Simulation summary

1. kyanite (Al2SiO5) (space group P-1): DFT-r2SCAN specific heat at constant volume at 298 K 0.748 J g⁻¹ K⁻¹
2. H₂SeO₄ (space group P2₁2₁2₁, orthorhombic): r2SCAN+rVV10 specific heat at constant volume at 298 K 0.682 J g⁻¹ K⁻¹
3. MoO(SO₄) (space group P1̄, triclinic): r2SCAN+U specific heat at constant volume at 298 K 0.547 J g⁻¹ K⁻¹
4. Zn2SiO4 (space group I-42d): DFT-r2SCAN specific heat at constant volume at 298 K 0.549 J g⁻¹ K⁻¹
5. BiZn₂SbO₆ (space group R3, rhombohedral): DFT-r2SCAN specific heat at constant volume at 298 K 0.356 J g⁻¹ K⁻¹
6. InPO₄·H₂O (space group P1̄, triclinic): DFT-r2SCAN specific heat at constant volume at 298 K 0.578 J g⁻¹ K⁻¹
7. Ba₃LaScS₆ (space group R3̄c, rhombohedral): r2SCAN+rVV10 specific heat at constant volume at 298 K 0.326 J g⁻¹ K⁻¹
8. ErPtSb (space group F4̄3m, cubic): DFT-r2SCAN specific heat at constant volume at 298 K 0.150 J g⁻¹ K⁻¹
9. CaSnO3 (space group R-3): DFT-r2SCAN specific heat at constant volume at 298 K 0.469 J g⁻¹ K⁻¹
10. SrNi₂TeO₆ (space group R3, rhombohedral): r2SCAN+U specific heat at constant volume at 298 K 0.452 J g⁻¹ K⁻¹
11. PbTeF₆ (space group P2₁/c, monoclinic): DFT-r2SCAN specific heat at constant volume at 298 K 0.389 J g⁻¹ K⁻¹
12. Ru2SbAs3 (space group Pm): DFT-r2SCAN specific heat at constant volume at 298 K 0.252 J g⁻¹ K⁻¹
13. Sr₃TeO₆ (tristrontium tellurate) (space group P2₁/c, monoclinic): DFT-r2SCAN specific heat at constant volume at 298 K 0.412 J g⁻¹ K⁻¹
14. CaZn₂TeO₆ (space group R3, rhombohedral): DFT-r2SCAN specific heat at constant volume at 298 K 0.487 J g⁻¹ K⁻¹
15. TlCrP2O7 (space group P21/c): r2SCAN+U specific heat at constant volume at 298 K 0.420 J g⁻¹ K⁻¹
16. junitoite (CaZn₂Si₂O₇·H₂O): DFT-r2SCAN specific heat at constant volume at 298 K 0.676 J g⁻¹ K⁻¹
17. InRhF₆ (space group R3̄, rhombohedral): DFT-r2SCAN specific heat at constant volume at 298 K 0.493 J g⁻¹ K⁻¹
18. CaHfSi₂O₇ (space group C2, monoclinic): DFT-r2SCAN specific heat at constant volume at 298 K 0.478 J g⁻¹ K⁻¹
19. SrMgCr(PO₄)₂ (space group P1̄, triclinic): r2SCAN+U specific heat at constant volume at 298 K 0.619 J g⁻¹ K⁻¹
20. Pb₂Ti₄O₉F₂ (space group C2/m, monoclinic): DFT-r2SCAN specific heat at constant volume at 298 K 0.426 J g⁻¹ K⁻¹
21. Rb₂SnSbH (space group P2₁/m, monoclinic): r2SCAN+rVV10 specific heat at constant volume at 298 K 0.261 J g⁻¹ K⁻¹
22. CaNiSi₂O₆ (space group C2/c, monoclinic): r2SCAN+U specific heat at constant volume at 298 K 0.667 J g⁻¹ K⁻¹
23. B20 ruthenium monosilicide: DFT-r2SCAN specific heat at constant volume at 298 K 0.331 J g⁻¹ K⁻¹
24. Zn₃BeS₄ (space group I4̄2m, tetragonal): DFT-r2SCAN specific heat at constant volume at 298 K 0.515 J g⁻¹ K⁻¹
25. CsBiF₆ (caesium hexafluorobismuthate) (space group R3̄, rhombohedral): DFT-r2SCAN specific heat at constant volume at 298 K 0.380 J g⁻¹ K⁻¹
26. CuZnPdO₄ (space group Imma, orthorhombic): DFT-r2SCAN specific heat at constant volume at 298 K 0.444 J g⁻¹ K⁻¹
27. NaBrO₂·3H₂O (space group P1̄, triclinic): r2SCAN+rVV10 specific heat at constant volume at 298 K 0.968 J g⁻¹ K⁻¹
28. SrAl2(P2O7)2 (space group P-1): DFT-r2SCAN specific heat at constant volume at 298 K 0.657 J g⁻¹ K⁻¹
29. Y3ONS2 (space group C2/m): DFT-r2SCAN specific heat at constant volume at 298 K 0.412 J g⁻¹ K⁻¹
30. LiBrO₄·3H₂O (space group P6₃mc, hexagonal): r2SCAN+rVV10 specific heat at constant volume at 298 K 1.07 J g⁻¹ K⁻¹
31. LiFe₅O₈ (lithium pentaferrite) (space group P4₃32, cubic): r2SCAN+U specific heat at constant volume at 298 K 0.641 J g⁻¹ K⁻¹
32. chalcopyrite zinc germanium diarsenide (space group I4̄2d, tetragonal): DFT-r2SCAN specific heat at constant volume at 298 K 0.323 J g⁻¹ K⁻¹